DFT results

Calculations on AgB2C2Cu (P-3m1) with DFT (PBEsol) yield a ΔE_f of 0.31 eV atom⁻¹.
Calculations on platinum disulphide (Pa-3) with SevenNet-0 (machine-learned potential) (remark: doubtful: it includes the strain energy of another functional's geometry) yield a ΔE_f of -0.23 eV atom⁻¹. Experimentally, PtS2 (P-3m1) has a formation enthalpy of -109.16 kJ/mol (298 K).
With DFT (PBE), we obtain for SSe7Ta2W2 (P3m1) (remark: doubtful: it includes the strain energy of another functional's geometry) a ΔE_f of -0.69 eV atom⁻¹.
Calculations on AgAl3Ru4Ti2 (P4mm) with DFT (PBEsol) yield a ΔE_f of -0.60 eV atom⁻¹.